Calculated properties

Hg$_3$Cd$_4$Te$_6$I$_2$ (Cm) | G0W0 from r2SCAN (with r2SCAN's spin-orbit coupling added) | calculated G0W0+SOC direct band gap: 1.43 eV | calculated G0W0+SOC direct–fundamental gap difference: 0.00 eV
SbI$_5$Cl$_4$ (P1) | G0W0 from r2SCAN (with r2SCAN's spin-orbit coupling added) | calculated G0W0+SOC direct band gap: 2.31 eV | calculated G0W0+SOC direct–fundamental gap difference: 0.06 eV
Li$_2$HgSiTe$_4$ (I-42m) | G0W0 from r2SCAN (with r2SCAN's spin-orbit coupling added) | calculated G0W0+SOC direct band gap: 1.72 eV | calculated G0W0+SOC direct–fundamental gap difference: 0.00 eV
Na$_3$SbTeSe$_3$ (R3m) | G0W0 from r2SCAN (with r2SCAN's spin-orbit coupling added) | calculated G0W0+SOC direct band gap: 1.94 eV | calculated G0W0+SOC direct–fundamental gap difference: 0.00 eV
PbTiO$_3$ (Pcca) | G0W0 from r2SCAN (with r2SCAN's spin-orbit coupling added) | calculated G0W0+SOC direct band gap: 4.24 eV | calculated G0W0+SOC direct–fundamental gap difference: 0.00 eV
Na2SnTe2S (Cmc21) | G0W0 from r2SCAN (with r2SCAN's spin-orbit coupling added) | calculated G0W0+SOC direct band gap: 2.63 eV | calculated G0W0+SOC direct–fundamental gap difference: 0.00 eV
LiAl$_3$Si$_2$N$_6$ (Pmc2$_1$) | G0W0 from r2SCAN | calculated G0W0+SOC direct band gap: 6.28 eV | calculated G0W0+SOC direct–fundamental gap difference: 0.48 eV
Cd$_3$SeS$_2$ (Cmc2$_1$) | G0W0 from r2SCAN (with r2SCAN's spin-orbit coupling added) | calculated G0W0+SOC direct band gap: 2.17 eV | calculated G0W0+SOC direct–fundamental gap difference: 0.00 eV